## Hf2ZrCN2 [P-3m1], (10-10) surface, 11.2 Å film
SevenNet-l3i5 (machine-learned potential) results
surface formation energy: 2.57 J m-2

## hexagonal iron germanide(10-10) slab, 10.0 Å thin film
DFT (PBE) results
surface formation energy: 1.44 J m-2

## orthorhombic disilicon dinitride oxide(0 1 0) slab [#36], 8.3 Å thin film
DFT (PBE) results
surface formation energy: 2.01 J m-2

## tetragonal Ni2Pd(1 0 1) slab [#139], 12.9 Å thin film
MACE-MPA-0 (machine-learned potential) results
surface formation energy: 2.03 J m-2

## monoclinic Al4P2AsSb(0 1 0) slab [#8], 10.1 Å thin film
DFT (PBEsol) results
remark: doubtful: it includes the strain energy of another functional's geometry
surface formation energy: 0.74 J m-2

## tetragonal GaIn2Sb3(1 0 0) slab [#119], 6.9 Å thin film
DFT (PBE) results
surface formation energy: 0.39 J m-2

## hexagonal close-packed nickel(0001) slab, 6.1 Å thin film
DFT-LDA results
surface formation energy: 2.41 J m-2
observed: Ni (Fm-3m): mean surface energy 1.82 J/m²

## δ′-dititanium nitride(1 1 0) slab, 7.3 Å thin film
PET-MAD-S 1.6 (machine-learned potential) results
surface formation energy: 3.07 J m-2

## tetragonal zinc oxide(1 0 0) slab [#136], 8.3 Å thin film
WC results
remark: doubtful: it includes the strain energy of another functional's geometry
surface formation energy: 0.84 J m-2

## Zr2NbN3 [P-3m1], (10-10) surface, 11.0 Å film
PET-OMat-S (machine-learned potential) results
surface formation energy: 2.16 J m-2

## tetragonal TiZrSr2O6(1 0 0) slab [#87], 11.4 Å thin film
MACE-MPA-0 (machine-learned potential) results
surface formation energy: 0.90 J m-2

## orthorhombic In2Ca3As4(0 0 1) slab [#58], 8.7 Å thin film
DFT (PBEsol) results
surface formation energy: 0.84 J m-2

## hcp Pd [P63/mmc], (10-10) surface, 4.7 Å film
MEAM (force field) results
surface formation energy: 1.24 J m-2
observed: Pd (fcc, Fm-3m): mean surface energy 2.1 J/m²

## L10-ordered GaMn(1 1 0) slab, 9.6 Å thin film
r2SCAN meta-GGA results
remark: doubtful: it includes the strain energy of another functional's geometry
surface formation energy: 1.23 J m-2

## hexagonal NbTaN2(11-20) slab [#187], 5.8 Å thin film
DFT-LDA results
surface formation energy: 3.46 J m-2

## Ge5Si2C [P3m1], (11-20) surface, 5.7 Å film
DFT (PBE) results
remark: doubtful: it includes the strain energy of another functional's geometry
surface formation energy: 0.45 J m-2

## tetragonal tantalum tetratelluride(1 1 0) slab [#124], 9.2 Å thin film
DFT (PBEsol) results
surface formation energy: 0.22 J m-2

## PbSb2O6 [P-31m], (11-20) surface, 10.8 Å film
r2SCAN meta-GGA results
remark: doubtful: it includes the strain energy of another functional's geometry
surface formation energy: 1.16 J m-2

## α-rubidium tetrafluoroaluminate(1 0 0) slab [#127], 10.4 Å thin film
DFT-LDA results
remark: doubtful: it includes the strain energy of another functional's geometry
surface formation energy: 0.85 J m-2

## TaSiAs [P4/nmm], (100) surface, 5.2 Å film
DFT-LDA results
remark: doubtful: it includes the strain energy of another functional's geometry
surface formation energy: 2.41 J m-2

## orthorhombic NiFe3B2(1 1 0) slab [#42], 3.6 Å thin film
DFT (PBEsol) results
surface formation energy: 2.82 J m-2

## orthorhombic AlInN2(0 1 0) slab [#26], 11.5 Å thin film
MACE-MPA-0 (machine-learned potential) results
surface formation energy: 1.44 J m-2

## low quartz (silica), (0001) slab, 9.1 Å thin film
DFT (PBEsol) results
surface formation energy: 2.37 J m-2
observed: SiO2 (quartz, P3121): mean surface energy 0.78 J/m² (powder)

## wurtzite indium nitride(10-10) slab, 12.2 Å thin film
CHGNet 0.3.0 (machine-learned potential) results
surface formation energy: 0.65 J m-2

## α-tantalum hemicarbide(10-10) slab [#164], 10.8 Å thin film
DFT (PBE) results
surface formation energy: 3.59 J m-2

## tetragonal Zn5S2Se3(1 0 0) slab [#119], 4.0 Å thin film
PBE+D4 results
remark: doubtful: it includes the strain energy of another functional's geometry
surface formation energy: 0.48 J m-2

## Al2InGa2P3As2 [Cm], (010) surface, 8.0 Å film
SevenNet-0 (machine-learned potential) results
surface formation energy: 0.61 J m-2

## cubic AgMg2Li(1 1 0) slab [#225], 7.1 Å thin film
r2SCAN+rVV10 results
remark: doubtful: it includes the strain energy of another functional's geometry
surface formation energy: 0.98 J m-2

## SiC [P63/mmc], (10-10) surface, 12.4 Å film
PBE+D3 results
remark: doubtful: it includes the strain energy of another functional's geometry
surface formation energy: 3.49 J m-2
observed: SiC (hexagonal, P63mc): mean surface energy 3 J/m²

## In2GaAl2P5 [R3m], (11-20) surface, 8.0 Å film
PET-OMat-S (machine-learned potential) results
surface formation energy: 0.66 J m-2

## CuPt-ordered GaInSb2(11-20) slab, 11.4 Å thin film
AM05 results
remark: doubtful: it includes the strain energy of another functional's geometry
surface formation energy: 0.39 J m-2

## TiFeS2 [P-3m1], (10-10) surface, 8.7 Å film
PET-OMat-S (machine-learned potential) results
surface formation energy: 0.52 J m-2